Computed values

Task: estimate the r²SCAN result for an In atom (neighbours O at 2.09, 2.18, 2.22, 2.27 and 2.43 Å; H at 1.80 Å; nearest metal In at 3.08 Å; 1.8 Å from the defect) at an O vacancy holding two H (charge +2; as one H on metal and a hydroxyl; the missing O was bonded to 3 In; nearest metals In at 2.1 Å, In at 2.5 Å, Zn at 2.8 Å, In at 2.9 Å and Zn at 3.4 Å) in amorphous In-Ga-Zn oxide (In:Ga:Zn = 4:2:3) (remark: such values missed their lab check, which had only other elements; a learned potential made the glass).
Answer: quadrupole coupling C_Q of ¹¹⁵In 346 MHz and field-gradient asymmetry η 0.19

Task: estimate the RPBE//rev-vdW-DF2 result for CCHCHCHC(C)CHC adsorbed on the Ru(0001) surface precovered with 3.9 × 10^14 O atoms/cm² (1.02 nm² cell) (remark: the same calculation in rev-vdW-DF2 missed its lab check on clean surfaces).
Answer: formation energy (against CH4(g) and H2(g)) 11.06 eV and change in adsorption energy from the clean surface (positive if weaker) 1.01 eV

Q: What does RPBE//rev-vdW-DF2 give for the reaction Co(iPr-dad)* → Co(CH3CH(CH3)NCHCNCH(CH3)CH3)* + H* on Si-terminated CoSi2(111) (iPr-dad: 1,4-diisopropyl-1,4-diazabutadiene) (remark: the barrier may be too low, as DFT didn't follow the whole path)?
A: The activation barrier from the adsorbed reactant is 0.99 eV.

Task: estimate the one-shot HSE06 on r²SCAN+rVV10 orbitals and geometries result for a free-standing (10-11) film of 8 cation layers cut from hexagonal (P-3m1) La2O3 (indexed on a 3.9 × 3.9 × 6.1 Å cell, bare) (remark: not checked against measurements; the k-mesh can miss a band edge).
Answer: electron affinity (from the bulk band edge, mean of both faces) -2.41 eV

Q: What does LAK on r²SCAN geometries give for an O atom (bonded to 2 In and 1 Ga; 3.87 Å from the defect) at interstitial H (charge +1; as a hydroxyl; nearest metals Zn at 2.6 Å, In at 2.6 Å, In at 2.6 Å, Zn at 3.0 Å and Ga at 3.0 Å) in amorphous In-Ga-Zn-O (In:Ga:Zn = 2:1:1) (remark: such values missed their lab check; a learned potential made the glass)?
A: The quadrupole coupling C_Q of ¹⁷O is 4.58 MHz.

Task: estimate the DD-RSH-CAM result for interstitial Fe in tausonite (strontium titanate) (remark: this charge state isn't settled).
Answer: distance from the Fe atom to its nearest neighbour, O (charge +4) 1.80 Å, distance from the Fe atom to its nearest neighbour, O (charge +3) 1.80 Å, distance from the Fe atom to its nearest neighbour, O (charge +2) 1.94 Å, distance from the Fe atom to its nearest neighbour, O (charge +1) 1.94 Å and distance from the Fe atom to its nearest neighbour, O (charge 0) 1.96 Å

Q: What does r²SCAN+rVV10 give for 4-methylamino-3-penten-2-one adsorbed on bare Cu(111) (coverage 1.14 per nm², intact)?
A: The net Bader charge on the adsorbate is -0.05 e and the work function change on adsorption is -1.56 eV.

Task: estimate the r²SCAN result for Si3Ge (P-4m2) with In on 12.5% of the Ge sites (1.5×10²¹ cm⁻³) (ordered alloy, periodic array of neutral dopants, at the undoped r2SCAN lattice, no spin-orbit coupling) (remark: not checked against measurements).
Answer: number of free holes per dopant 1

Task: estimate the r²SCAN with HSE06 band edges result for interstitial Ti in MgO in Fm-3m (remark: a lower state may be missing; less sure for a partly filled d or f shell; the host's gap may be too narrow).
Answer: transition level above valence band (+2/+1) 4.90 eV, transition level below conduction band (+2/+1) 1.64 eV, transition level above valence band (+1/0) 6.34 eV and transition level below conduction band (+1/0) 0.19 eV

Q: What does PBEsol give for SrHfO$_3$ in its perovskite form ((110) film at -2% biaxial strain, space group Pnma, pseudocubic axes a ≤ b, single domain at 0 K and fixed strain) (remark: not checked against measurements)?
A: The mean static permittivity is 25.7, the static permittivity normal to the film is 29.8, the static permittivity along a is 27.0, the static permittivity along b is 27.0 and the static permittivity along c is 23.1.

Q: What does optB88-vdW//PBE0-D3(BJ) give for the gas-phase reaction Al(N(CH3)2)2Cl → Al(N(CH3)2)(CH3N)Cl + CH3 (remark: not checked against measurements)?
A: The reaction enthalpy at 298 K is 348.3 kJ/mol.

Q: What does r²SCAN+rVV10 give for a shorted parallel-plate capacitor made of (0001)-oriented WZ Al$_{0.75}$Y$_{0.25}$N and (111)-oriented, nitrogen-terminated NbN electrodes (8 cation planes thick, ordered alloy with zigzag chains of the rarer cation, rock-salt NbN strained to fit the film, abrupt single-domain model, planes counted from the interface that the polarization points away from) (remark: not checked against measurements; the electrode is strained by up to 7.4%; an electrode reconstructed)?
A: The density of states at the Fermi level in cation plane 1 is 0.0037 per eV per cation, the density of states at the Fermi level in cation plane 2 is 0.00011 per eV per cation, the density of states at the Fermi level in cation plane 3 is 3.1e-05 per eV per cation, the density of states at the Fermi level in cation plane 4 is 2.6e-06 per eV per cation, the density of states at the Fermi level in cation plane 5 is 7.6e-06 per eV per cation and the density of states at the Fermi level in cation plane 6 is 4.3e-05 per eV per cation.

Q: What does HSE06-D3(BJ)//r²SCAN+rVV10 give for the reaction SiH2Cl2(g) → SiH2Cl* + Cl* (dissociative adsorption) at the two atoms of one dimer (bare Ge and bare Ge) on otherwise H-covered Si(001) with a (2×1) reconstruction (2.36 nm² cell) (remark: r2SCAN+rVV10 missed its lab check on barriers)?
A: The activation barrier (from the adsorbed state) is 0.30 eV, the transition-state energy (relative to the separated reactants) is -0.23 eV, the reverse barrier is 1.64 eV and the overall barrier (largest rise from any state to a later one) is 0.30 eV.

Q: What does RPBE-D3//r²SCAN+rVV10 give for SiMeCl3 adsorbed on α-cristobalite SiO2(101) with 2.4 OSiMe3 and 2.4 OH per nm² (coverage 0.61 per nm², intact) (remark: not checked against measurements; one of several forms of this termination)?
A: The adsorption energy (negative if bound) is -0.42 eV.

Q: What does r²SCAN give for substitutional Cl on Al sites at the RhAl(110)/O-terminated α-quartz SiO$_2$(0001) coincidence interface (substituting for Al on the interface plane, one solute atom per 1.25 nm², matched at 10:6 surface cells, rotated by 0°, SiO2 strained by 0.9% and -1.1%) (remark: not checked against measurements; an idealized interface, with no sites tried inside the SiO2; the partner has distorted; a lower structure may exist; a lower, rearranged form isn't counted; the solute relaxes over 1 Å off that site)?
A: The segregation energy from a substitutional site in bulk RhAl (negative if bound) is -2.50 eV.

Q: What does PBEsol give for a substitutional Ge impurity at the Mo site in alpha-molybdenum disilicide (remark: not checked against measurements)?
A: The relaxation volume is 8.1 Å³, the slope of the formation energy with tensile biaxial strain in the (001) plane is -230 meV/% and the slope of the formation energy with tensile strain under uniaxial stress along [100] is -85 meV/%.

Q: What does r²SCAN give for a Zn atom (bonded to 4 O; 3.71 Å from the defect) at interstitial H (charge -1; as H on metal; nearest metals Zn at 1.6 Å, Ga at 2.6 Å, Ga at 2.7 Å, Ga at 3.1 Å and Ga at 3.1 Å) in amorphous In-Ga-Zn-O (In:Ga:Zn = 2:3:1) (remark: such values missed their lab check; a learned potential made the glass; usually not the lowest form at this charge)?
A: The quadrupole coupling C_Q of ⁶⁷Zn is 23.3 MHz and the field-gradient asymmetry η is 0.64.

Q: What does r²SCAN+rVV10 give for pseudomorphic Zr on clean TaC(100)?
A: The biaxial misfit strain (positive if stretched) (against fcc (100) at the same volume per atom) is -1.7 %.

Q: What does HSE06 on r²SCAN+rVV10 geometries give for layered hexagonal (held flat) AlN with Mg on 16.7% of the cation sites and Ta on 8.33% of the cation sites (clamped to the wurtzite phase's (0001) plane at -3% biaxial strain, one quasi-random Al36Mg8Ta4N48 cell) (remark: not checked against measurements)?
A: The energy relative to the wurtzite film is 561.3 meV per formula unit.

Task: estimate the ωB97M-V//ωB97X-D3(BJ) result for the gas-phase dissociation SnH(NMe2)⁺ → Sn(NMe2)⁺ + H (remark: not checked against measurements).
Answer: dissociation energy at 0 K 1.32 eV

Q: What does ωB97M-V//r²SCAN+rVV10 give for the reaction HfCp2Cl2 → Hf(C5H5)2Cl* + Cl* (HfCp2Cl2 = dichlorobis(cyclopentadienyl)hafnium) on amorphous Al2O3 with 7.2 OH per nm² (1.11 nm² cell) (remark: r2SCAN+rVV10 missed its lab check on barriers; one patch of a glass that a learned potential made; the slab has a lower form)?
A: The activation barrier (from the adsorbed state) is 0.25 eV and the transition-state energy (relative to the separated reactants) is -1.28 eV.

Task: estimate the PBE0-D3(BJ)/SMD//B3LYP-D4 result for the aqueous cleavage of the Si-N bond of Si(OH)3-N(SiH3)2 (a cluster model of silicon nitride) by two HF (3 further explicit waters, etchant at 1 mol/L, its parts already together, associative path) (remark: this method missed its lab check; ωB97M-V's Si-N barriers are far below those from measured etch rates).
Answer: Gibbs energy barrier at 25 °C (largest rise from the reactants or any minimum reached first) 66.8 kJ/mol and log10 of the Eyring rate per bond in s⁻¹ (25 °C, 1 mol/L of preassociated etchant) 1.1

Task: estimate the harmonic transition-state theory on r²SCAN+rVV10//rev-vdW-DF2 result for NiCl$_2$(ads) → NiCl(ads) + Cl(ads) on NiAl(110) with mixed Al/Ni termination (remark: the same calculation in rev-vdW-DF2 missed its lab check on barriers).
Answer: log10 of the forward rate constant in s⁻¹ (200 °C) 10.1, log10 of the forward rate constant in s⁻¹ (300 °C) 10.4, log10 of the forward rate constant in s⁻¹ (400 °C) 10.7, log10 of the backward rate constant in s⁻¹ (300 °C, per site at unit coverages) 11.5 and log10 of the reaction probability per collision from the gas (300 °C) 0.0

Q: What does transition-state theory on rev-vdW-DF2//r²SCAN+rVV10 give for the reaction N-H* + Hf(NMe2)4 → N-Hf(NMe2)3* + HNMe2 (Hf(NMe2)4 = tetrakis(dimethylamido)hafnium) at a full inhibitor layer of 2,2,6,6-tetramethyl-3,5-heptanedione (enol) (bound by Hthd + NH2* → C11H19O2* + NH3; 1.7 per nm²) on a-Si$_3$N$_4$ slab terminated by NH$_2$ (4.3 nm⁻²) and NH (4.3 nm⁻²) (1.16 nm² cell, gas at 10 Pa) (remark: not checked against measurements; from a constrained structure, not a true saddle; its edge-sharing tetrahedra may be unusually reactive; one patch of a glass that a learned potential made; the final products' energy is unknown; the slab has a lower form; with estimated vibrations)?
A: The log10 of the net rate per site in s⁻¹, ignoring competing reactions (150 °C) is -76.4, the log10 of the net rate per site in s⁻¹, ignoring competing reactions (250 °C) is -63.1 and the log10 of the net rate per site in s⁻¹, ignoring competing reactions (350 °C) is -54.0.